Computed values

transition-state theory on r²SCAN+rVV10 gives the reaction C8H17S* + H2 → OctSH + H* at a full inhibitor layer of 1-octanethiol (bound by OctSH → C8H17S* + ½ H2; 5.6 per nm²) on bare TiN(100) (1.78 nm² cell, gas at 10 Pa) (remark: this method missed its lab check on layers' densities and losses; a higher saddle may lie on the way) a lg(r_net / s⁻¹) per site, competing pathways excluded, T = 150 °C of -18.9, a lg(r_net / s⁻¹) per site, competing pathways excluded, T = 250 °C of -13.2, a lg(r_net / s⁻¹) per site, competing pathways excluded, T = 350 °C of -9.4 and a lg(r_net / s⁻¹) per site, competing pathways excluded, T = 450 °C of -6.6.
transition-state theory on rev-vdW-DF2//r²SCAN+rVV10 predicts that the reaction HfCp2Cl2 → Hf(C5H5)2Cl* + Cl* (HfCp2Cl2 = dichlorobis(cyclopentadienyl)hafnium) at a full inhibitor layer of butanethiol (bound by BuSH → C4H9S* + ½ H2; 6.1 per nm²) on bare W(110) slab (1.48 nm² cell, gas at 10 Pa) (remark: not checked against measurements; a structure isn't fully relaxed; a surface atom is drawn up, over an unknown barrier; from a constrained structure, not a true saddle; its electronic state is in doubt; the final products' energy is unknown; with estimated vibrations) has a lg(r_net / s⁻¹) per site, competing pathways excluded, T = 150 °C of -90.3, a lg(r_net / s⁻¹) per site, competing pathways excluded, T = 250 °C of -73.4 and a lg(r_net / s⁻¹) per site, competing pathways excluded, T = 350 °C of -61.9.
transition-state theory on ωB97M-V//r²SCAN+rVV10 gives the reaction Hf(NMe2)4 → HfC8H24N4(H)* (in which the surface's O-H bond parts, with what it took from the surface in brackets; Hf(NMe2)4 = tetrakis(dimethylamido)hafnium) at a full inhibitor layer of FC6H4NH2 (bound by FC6H4NH2 + OH* → C6H5NF* + H2O; 3.3 per nm²) on a-HfO2 with a surface OH coverage of 6.7 per nm² (1.19 nm² cell, gas at 10 Pa) (remark: not checked against measurements; one patch of a glass that a learned potential made; the product can fall back, so it assumes a further step that takes 1 s; with estimated vibrations) a lg(r_net / s⁻¹) per site, competing pathways excluded, T = 150 °C of -12.4, a lg(r_net / s⁻¹) per site, competing pathways excluded, T = 250 °C of -14.0 and a lg(r_net / s⁻¹) per site, competing pathways excluded, T = 350 °C of -15.1.
transition-state theory on r²SCAN+rVV10 gives the reaction [C2H2N3]* + Ru(tmm)(CO)3 → [C2H2N3]Ru(tmm)(CO)2* + CO (Ru(tmm)(CO)3 = tricarbonyl(trimethylenemethane)ruthenium) at a full inhibitor layer of 1,2,4-triazole (bound by triazole → C2H2N3* + ½ H2; 5.4 per nm²) on bare Cu(111) (1.48 nm² cell, gas at 10 Pa) (remark: not checked against measurements; an unconfirmed saddle; with estimated vibrations) a lg(r_net / s⁻¹) per site, competing pathways excluded, T = 150 °C of -12.3, a lg(r_net / s⁻¹) per site, competing pathways excluded, T = 250 °C of -10.1 and a lg(r_net / s⁻¹) per site, competing pathways excluded, T = 350 °C of -8.6.
transition-state theory on r²SCAN+rVV10 predicts that the reaction O-H* + GaMe3 → O-GaMe2* + CH4 (GaMe3 = trimethylgallium) at a full inhibitor layer of (dimethylamino)trimethylsilane (bound by SiMe3(NMe2) + H* → SiC3H9* + C2H7N; 2.8 per nm²), less one molecule per cell, on a-SiO2 with a surface OH coverage of 4.1 per nm² (1.45 nm² cell, gas at 10 Pa) (remark: not checked against measurements; one patch of a glass that a learned potential made; the slab has a lower form; with estimated vibrations) has a lg(r_net / s⁻¹) per site, competing pathways excluded, T = 150 °C of -4.2, a lg(r_net / s⁻¹) per site, competing pathways excluded, T = 250 °C of -3.8 and a lg(r_net / s⁻¹) per site, competing pathways excluded, T = 350 °C of -3.5.
transition-state theory on rev-vdW-DF2//r²SCAN+rVV10 predicts that the reaction Mn(EtCp)2 → Mn(EtCp)* + EtCp* (Mn(EtCp)2 = bis(ethylcyclopentadienyl)manganese) on bare Ru(0001) (1.01 nm² cell, gas at 10 Pa) (remark: this method missed its lab check on sticking probabilities; crowded by its periodic images; from a constrained structure, not a true saddle; the adsorbed molecule has a nearly broken bond; the gas's spin state is unsure; with estimated vibrations) has a lg(r_net / s⁻¹) per site, competing pathways excluded, T = 150 °C of 4.2, a lg(r_net / s⁻¹) per site, competing pathways excluded, T = 250 °C of 4.2, a lg(r_net / s⁻¹) per site, competing pathways excluded, T = 350 °C of 4.1 and a lg(r_net / s⁻¹) per site, competing pathways excluded, T = 450 °C of 4.1.